At the ωB97M-V//r²SCAN+rVV10 level, dicarbonyl(cyclopentadienyl)cobalt adsorbed on a full inhibitor layer of bis(dimethylamino)dimethylsilane (bound by SiMe2(NMe2)2 + H* → SiC4H12N* + C2H7N; 2.1 per nm²), less one molecule per cell, on a-SiO2 (4.1 OH/nm²) (lateral cell area: 1.45 nm²) (remark: not checked against measurements; one patch of a glass that a learned potential made; the reference layer relaxed to a lower form; the slab has a lower form) shows a non-dissociative adsorption energy (negative if bound) of -0.72 eV.
At the RPBE//r²SCAN+rVV10 level, the reaction C4H9S* → C4H9* + S* at a full inhibitor layer of butanethiol (bound by BuSH → C4H9S* + ½ H2; 5.9 per nm²) on bare Cu(100) surface (lateral cell area: 1.01 nm²) (remark: r2SCAN+rVV10 missed its lab check on layers' densities and losses; the products may lie far above their lowest places) shows an E_rxn, adsorbed final state of 0.71 eV.
According to r²SCAN+rVV10, the reaction O-[C3H9Si]* + GaMe3 → O-GaMe2* + [C3H9Si]Me (GaMe3 = trimethylgallium) at a full inhibitor layer of (dimethylamino)trimethylsilane (bound by SiMe3(NMe2) + H* → SiC3H9* + C2H7N; 2.5 per nm²) on a-HfO2 (6.7 OH/nm²) (lateral cell area: 1.19 nm²) (remark: not checked against measurements; one patch of a glass that a learned potential made) has a saddle-point energy relative to the isolated reactants of 1.67 eV, a transition-state energy relative to the adsorbed state of 2.48 eV, an adsorbed-product state energy with respect to the isolated reactants of -0.32 eV and an E(separated products) − E(separated reactants) of 0.16 eV.
At the transition-state theory on optB88-vdW//r²SCAN+rVV10 level, (diisopropylamino)silane adsorbed on a full inhibitor layer of butanethiol (bound by BuSH → C4H9S* + ½ H2; 6.1 per nm²), less one molecule per cell, on bare W(110) (1.48 nm² cell, gas at 10 Pa) (remark: not checked against measurements; the reference layer relaxed to a lower form; with estimated vibrations) shows a log10 of the equilibrium fractional coverage by the intact molecule at 250 °C, ignoring reactions of -7.8.